bare RuAl(110) surface, surface Ru atom (bonded to 6 Al and 4 Ru, and to C and Al of the adsorbate; 0.2 Å above the adsorbate-free surface's top heavy atom) beside intact adsorbed AlMe2(OiPr), θ = 1.00 nm⁻² by PBEsol ΔSCF on r2SCAN+rVV10 geometries (remark: its lab check passed, but had no case like this; its calibration, in a metal, may not carry over; at best metastable, as a reacted form is lower) -> Ru 3d5/2 core-electron binding energy (CEBE) from EF on a scale anchored to one measured line 278.85 eV
(2×2)-O/Ru(0001) (0.25 ML, hcp hollow), surface Ru atom (bonded to O and 9 Ru, and to F of the adsorbate; 1.2 Å below the adsorbate-free surface's top heavy atom; one of 3 alike) beside reacted NF3 (split into FN (on Ru) and 2 × F (on Ru)), θ = 0.99 nm⁻² by RPBE ΔSCF on r2SCAN+rVV10 geometries (remark: its lab check passed, but had no case like this; other products may be lower) -> Ru 3d5/2 core-electron binding energy (CEBE) from EF on a scale anchored to one measured line 280.23 eV, Ru 3d5/2 chemical shift referenced to the substrate's own Ru 3d5/2 line 0.23 eV